monoclinic Co₅Pd₂ in C2/m, #12, +3% biaxial strain in the (100) plane, other dimensions held
functional: MACE-MPA-0 (machine-learned potential)
energy relative to the unstrained cell: 25.63 meV/atom
mean in-plane stress, positive in tension: 10.12 GPa

hexagonal Ag₄GeIn in P6̄m2, #187
functional: DFT-PBE
density of states within about 0.2 eV of the Fermi level: 0.335 states/eV per atom

BPS4 in I222
functional: r²SCAN+D3(BJ)
remark: doubtful: it includes the strain energy of another functional's geometry
formation energy: -0.4 eV per atom

rhombohedral Hf₂InN₅Y₂ in R3̄m, #166
functional: SevenNet-l3i5 (machine-learned potential)
remark: without LO-TO splitting
highest zone-center phonon: 611 cm⁻¹

tetragonal CdS₂SeZn₂ in I4̄m2, #119, +2% uniaxial strain along [100]
functional: DFT-PBEsol
remark: doubtful
mean electronic relative permittivity: 6.707
long-wavelength refractive index (mean over directions): 2.590

HfTaC2 in P4/mmm
functional: DFT-PBEsol
elastic Debye temperature: 575.9 K

CeS in Fm-3m, on the lattice of LaS
functional: MACE-MPA-0 (machine-learned potential)
shear modulus (Hill average): 35.97 GPa
Young's modulus (Hill average): 86.73 GPa
elastic constant C11: 130.3 GPa
elastic constant C12: 8.52 GPa
elastic constant C44: 24.92 GPa
Poisson's ratio (Hill average): 0.206

monoclinic C₄TaTiV₂ in P2/c, #13, +1.5% biaxial strain in the (100) plane, other dimensions held
functional: DFT-PBE
mean distance to the nearest neighbour: 2.131 Å
shortest distance from V to its first shell of neighbours: 2.104 Å
longest distance from V to its first shell of neighbours: 2.172 Å

Heusler Co₂GaMn in Fm3̄m, #225
functional: DFT-PBEsol
elastic constant C12: 189.4 GPa
elastic constant C44: 159.9 GPa
largest spin moment on one atom: 2.659 μB
Poisson's ratio (Hill average): 0.309
longitudinal speed of sound in a polycrystal: 6.205 km/s
transverse speed of sound in a polycrystal: 3.264 km/s
measured: ordered moment = 3 μB (L21, for Mn)

trigonal Co₂CuTa in P3m1, #156
functional: DFT-PBEsol
volume: 13 Å³ per atom

demicheleite-(Cl) (bismuth sulfochloride), -0.5% biaxial strain in the (001) plane
functional: DFT (r2SCAN)
electron effective mass: 0.63 electron masses

zircon-type scandium phosphate in I4₁/amd, #141, +0.5% biaxial strain in the (001) plane
functional: DFT (LDA)
hole mass (harmonic mean over directions): 2.215 m_e
energy relative to the unstrained cell: 0.494 meV/atom
mean in-plane stress, positive in tension: 1.564 GPa

rhombohedral MgSe₂Zn in R3̄m, #166
functional: DFT (LDA)
remark: doubtful: the cell is unstable against strain in DFT
bulk modulus: 79 GPa

trigonal S₂Se₂TaW in P3m1, #156
functional: DFT-PBEsol
density of states within about 0.4 eV of the Fermi level: 0.345 states/eV per atom

tetragonal CdNa₂SnTe₄ in I4̄2m, #121
functional: DFT-PBEsol
remark: doubtful: the gap is so narrow that the bands may be inverted
electron effective mass: 0.21 electron masses

trigonal GeSi in P3m1, #156, -1% uniaxial strain along [1-100]
functional: PET-OMAD-S (machine-learned potential)
energy relative to the unstrained cell: 0.734 meV/atom
uniaxial stress, positive in tension: -1.155 GPa

trigonal AlGaN₄Sc₂ in P3m1, #156, -3.6% uniaxial strain along [1-100]
functional: DFT-PBEsol
volume: 12 Å³ per atom

rhombohedral O₁₂Sc₄Ti₃ in R3̄, #148
functional: SevenNet-l3i5 (machine-learned potential)
formation energy: -3.2 eV per atom

tetragonal AsO₈PSc₂ in I4̄m2, #119
functional: DFT-PBEsol
calculated band gap: 4.1 eV

orthorhombic Ge₂MoSi₂W in Cmmm, #65
functional: LAK
density of states within about 0.2 eV of the Fermi level: 0.080 states/eV per atom

monoclinic HfN₅Ti₂Zr₂ in C2/m, #12, +2% biaxial strain in the (001) plane
functional: DFT-PBE
density of states within about 0.2 eV of the Fermi level: 0.416 states/eV per atom
energy relative to the unstrained cell: 13.51 meV/atom
mean in-plane stress, positive in tension: 9.547 GPa

Sr2ZrPbO6 in P4/mmm, on the lattice of Ba2ZrPbO6
functional: DFT (LDA)
mean distance to the nearest neighbour: 2.254 Å
mean distance from the Sr site to its 12 nearest neighbours: 2.970 Å

monoclinic Ge₃Si₃Sn₂ in Cm, #8, -1.2% uniaxial strain along [100]
functional: GFN1-xTB (tight binding)
energy relative to the unstrained cell: 1.129 meV/atom
uniaxial stress, positive in tension: -1.160 GPa

CuGaSeTe in I212121, +1% biaxial strain in the (001) plane
functional: PET-MAD-S 1.6 (machine-learned potential)
volume: 25 Å³ per atom

TaMoIrCo5 in Amm2, +3% biaxial strain in the (001) plane
functional: DFT-PBEsol
magnetic moment: 0.2 μB per atom

GeSb₂Se₂Te₂, nanosheet, +1% uniaxial strain in its plane, at right angles to a shortest lattice vector
functional: DFT (LDA)
energy relative to the unstrained cell: 0.575 meV/atom
uniaxial stress, positive in tension: 0.911 N/m

cubic Al₄AsP₃ in P4̄3m, #215, +1.5% biaxial strain in the (111) plane, other dimensions held
functional: GLLB-SC
calculated band gap: 2.3 eV

La₂MnSe₂Te₂, nanosheet
functional: hybrid DFT (HSE06)
electron affinity: 4.3 eV

half-Heusler AsCoZr
functional: DFT-PBE
volume: 17 Å³ per atom

tetragonal chromium dihydride in I4/mmm, #139
functional: PET-OMat-S (machine-learned potential)
volume: 6 Å³ per atom

InYbAl2O6 in P-3m1, at 10 GPa
functional: hybrid DFT (HSE06)
remark: 4f levels left out
calculated smallest direct gap: 5.056 eV

orthorhombic GaIn₅N₆ in Pmm2, #25, +3% biaxial strain in the (001) plane
functional: MACE-MPA-0 (machine-learned potential)
volume: 16 Å³ per atom